First-principles data

r²SCAN+rVV10 gives a supported Sn_5 cluster on bare TiN(100) (most favorable lying-down configuration) a minimum intra-cluster Sn-Sn bond length of 2.95 Å, a d_min to surface N of 2.23 Å, a cluster charge by Bader (QTAIM) partitioning of 0.07 e, a Hirshfeld-partitioned net spin moment on the supported cluster of 0.0 μ_B and an E_adh, frozen free-cluster reference (positive = bound) of 6.96 eV. r²SCAN+rVV10 predicts that a 4-atom Sn cluster on bare α-Al2O3(0001) (lowest flat-lying form) (remark: the flat form isn't level) has a minimum intra-cluster Sn-Sn bond length of 2.79 Å, a d_min to surface O of 2.28 Å, a cluster charge by Bader (QTAIM) partitioning of 0.18 e, a Hirshfeld-partitioned net spin moment on the supported cluster of 0.0 μ_B and an E_adh, frozen free-cluster reference (positive = bound) of 3.36 eV. r²SCAN+rVV10 predicts that Sn cluster with 3 atoms on Ta(110) (most favorable lying-down configuration) has a minimum intra-cluster Sn-Sn bond length of 2.96 Å, a d_min to surface Ta of 2.87 Å, a cluster charge by Bader (QTAIM) partitioning of -0.79 e, a Hirshfeld-partitioned net spin moment on the supported cluster of 0.0 μ_B and an E_adh, frozen free-cluster reference (positive = bound) of 8.58 eV. r²SCAN+rVV10 gives Sn cluster with 6 atoms on Ru(0001) (minimum-energy piled-up or vertical arrangement) a minimum intra-cluster Sn-Sn bond length of 2.94 Å, a d_min to surface Ru of 2.62 Å, a cluster charge by Bader (QTAIM) partitioning of 1.28 e, a Hirshfeld-partitioned net spin moment on the supported cluster of 0.0 μ_B and an E_adh, frozen free-cluster reference (positive = bound) of 14.34 eV.